Relaxed structures from a DFT study of interstitial Mn inside the layer in free-standing monolayer 2H-MoSe2

They can include metastable forms and reference structures, such as a clean host or a free molecule. Learned potentials proposed many of the starting structures, and made any amorphous part.

A slab (MnMo36Se72, charge -1, net moment 2 μB), relaxed in rev-vdW-DF2:
109
Lattice="19.8217 0 0 -9.9108 17.1661 0 0 0 19" pbc="T T F"
Se 0.374 1.691 7.548
Se 16.351 1.972 7.817
Se -8.011 16.026 7.769
Se 4.813 16.154 7.817
Se 8.274 16.176 7.809
Se 3.417 1.856 7.876
Se 6.647 1.893 7.942
Se 1.619 4.799 7.881
Se 4.958 4.766 7.927
Se -1.731 4.922 7.904
Se 3.296 7.637 7.924
Se 6.607 7.627 7.943
Se 1.641 10.494 7.937
Se 4.949 10.481 7.927
Se 8.265 10.482 7.939
Se -6.526 13.276 7.943
Se 3.272 13.327 7.923
Se 6.592 13.336 7.893
Se 9.957 13.315 7.902
Se -4.843 16.158 7.922
Se 1.613 16.207 7.943
Se 9.9 1.91 7.964
Se 13.159 1.928 7.957
Se 8.259 4.77 7.963
Se 11.548 4.786 7.984
Se 14.837 4.841 7.999
Se 9.91 7.63 7.972
Se 13.204 7.648 7.995
Se -3.334 7.693 7.983
Se -0.019 7.667 7.955
Se -4.937 10.485 7.978
Se -1.65 10.498 7.969
Se 11.581 10.473 7.963
Se -3.262 13.324 7.961
Se -0.001 13.341 7.951
Se -1.623 16.195 7.955
Mn 18.332 1.237 8.866
Mo -9.564 16.977 9.42
Mo 1.701 2.841 9.45
Mo 8.277 14.286 9.527
Mo 6.389 17.079 9.487
Mo 4.981 2.843 9.588
Mo 8.254 2.86 9.636
Mo 11.528 2.865 9.644
Mo 14.791 2.9 9.627
Mo -0.038 5.746 9.602
Mo 3.28 5.718 9.576
Mo 6.594 5.722 9.615
Mo 9.891 5.729 9.648
Mo 1.658 8.597 9.608
Mo 4.948 8.579 9.605
Mo 8.247 8.586 9.624
Mo -6.585 11.42 9.646
Mo 0.009 11.446 9.633
Mo 3.299 11.434 9.603
Mo 6.599 11.448 9.589
Mo 9.922 11.442 9.607
Mo -8.178 14.254 9.582
Mo -4.903 14.276 9.626
Mo -1.631 14.295 9.639
Mo 1.645 14.297 9.615
Mo 4.927 14.306 9.566
Mo -6.523 17.086 9.552
Mo 3.275 17.144 9.599
Mo -3.262 17.153 9.623
Mo -0.005 17.164 9.635
Mo 17.948 3.221 9.678
Mo -3.332 5.831 9.682
Mo 13.184 5.75 9.669
Mo -4.968 8.616 9.671
Mo -1.661 8.613 9.651
Mo 11.548 8.592 9.655
Mo -3.286 11.443 9.654
Se -0.053 1.877 10.974
Se 8.312 16.289 11.036
Se 3.276 1.879 11.192
Se 16.429 1.867 11.222
Se 1.627 4.694 11.204
Se 6.629 13.388 11.227
Se 9.909 13.38 11.239
Se 6.596 1.901 11.295
Se 9.893 1.903 11.317
Se 13.185 1.898 11.295
Se 4.922 4.755 11.259
Se 8.229 4.772 11.306
Se 11.532 4.77 11.327
Se 14.839 4.788 11.327
Se 0.023 7.64 11.284
Se 3.296 7.607 11.269
Se 6.588 7.63 11.288
Se 9.882 7.641 11.316
Se 13.19 7.653 11.341
Se -4.946 10.511 11.341
Se -1.628 10.505 11.326
Se 1.668 10.488 11.293
Se 4.96 10.493 11.272
Se 8.248 10.512 11.275
Se 11.548 10.507 11.313
Se -6.572 13.331 11.298
Se -3.274 13.349 11.322
Se 0.021 13.347 11.308
Se 3.316 13.343 11.267
Se -8.146 16.151 11.285
Se -4.912 16.197 11.284
Se -1.635 16.203 11.313
Se 1.65 16.202 11.293
Se 4.918 16.177 11.292
Se -3.317 7.707 11.358
Se -1.658 4.959 11.452

A slab (MnMo36Se72, charge -2, net moment 1 μB), relaxed in rev-vdW-DF2:
109
Lattice="19.8217 0 0 -9.9108 17.1661 0 0 0 19" pbc="T T F"
Se 0.089 2.34 7.532
Se 7.929 15.919 7.533
Se 13.193 1.889 7.842
Se 16.536 1.897 7.782
Se 14.871 4.797 7.842
Se -1.654 4.987 7.752
Se 4.765 16.105 7.753
Se 3.336 1.876 7.921
Se 6.612 1.904 7.924
Se 9.895 1.899 7.9
Se 4.966 4.773 7.927
Se 8.259 4.769 7.921
Se 11.561 4.769 7.891
Se 1.695 4.872 7.889
Se 6.606 7.63 7.938
Se 9.91 7.63 7.921
Se 13.213 7.647 7.9
Se -3.311 7.702 7.886
Se 0.013 7.713 7.892
Se 3.313 7.659 7.928
Se -4.953 10.51 7.915
Se -1.659 10.521 7.916
Se 1.636 10.5 7.924
Se 4.935 10.468 7.928
Se 8.26 10.479 7.927
Se 11.568 10.489 7.924
Se -6.588 13.344 7.942
Se -0.03 13.343 7.916
Se 3.238 13.299 7.892
Se 6.539 13.262 7.89
Se 9.954 13.338 7.921
Se -3.307 13.354 7.93
Se -4.939 16.2 7.942
Se -1.668 16.2 7.915
Se 1.586 16.183 7.886
Se -8.214 16.186 7.97
Mn 18.643 0.681 8.478
Mo -1.606 3.112 9.371
Mo 6.413 17.001 9.372
Mo 11.57 2.847 9.545
Mo 1.674 2.92 9.502
Mo 14.878 2.855 9.469
Mo 13.23 5.723 9.545
Mo -3.29 5.775 9.52
Mo -0.018 5.802 9.533
Mo 4.877 14.28 9.533
Mo 8.219 14.256 9.502
Mo 3.264 17.128 9.521
Mo 4.965 2.862 9.593
Mo 8.266 2.859 9.588
Mo 6.615 5.721 9.601
Mo 9.92 5.716 9.582
Mo 3.321 5.76 9.592
Mo -4.959 8.602 9.577
Mo -1.653 8.62 9.578
Mo 1.652 8.609 9.599
Mo 4.952 8.585 9.613
Mo 8.264 8.577 9.601
Mo 11.568 8.577 9.588
Mo -6.594 11.43 9.599
Mo 3.281 11.431 9.599
Mo 6.583 11.41 9.593
Mo 9.915 11.436 9.593
Mo -3.304 11.451 9.601
Mo -0.013 11.452 9.601
Mo -8.217 14.282 9.632
Mo -4.935 14.293 9.62
Mo -1.658 14.302 9.601
Mo 1.62 14.288 9.578
Mo -6.566 17.141 9.632
Mo -3.285 17.162 9.599
Mo -0.018 17.159 9.577
Mo -9.728 17.061 9.757
Se 16.606 1.857 10.993
Se -0.024 1.996 11.122
Se 8.171 16.189 11.123
Se 3.27 1.936 11.237
Se 9.936 1.907 11.242
Se 13.266 1.895 11.173
Se 11.596 4.749 11.223
Se 14.903 4.73 11.173
Se -1.656 4.822 11.212
Se 1.632 4.788 11.207
Se -3.307 7.635 11.233
Se 13.228 7.607 11.242
Se 6.58 13.358 11.207
Se 9.869 13.366 11.237
Se 1.645 16.213 11.233
Se 4.907 16.189 11.212
Se 6.614 1.911 11.266
Se 4.954 4.769 11.267
Se 8.276 4.763 11.262
Se 3.296 7.64 11.282
Se 6.614 7.625 11.276
Se 9.924 7.617 11.262
Se -0.01 7.652 11.252
Se -4.951 10.481 11.272
Se -1.658 10.496 11.274
Se 1.636 10.499 11.28
Se 4.942 10.492 11.282
Se 8.258 10.491 11.267
Se 11.563 10.482 11.266
Se -6.582 13.314 11.289
Se -3.292 13.345 11.287
Se 3.279 13.349 11.253
Se -0.008 13.354 11.274
Se -4.911 16.209 11.289
Se -1.641 16.213 11.272
Se -8.065 16.1 11.468
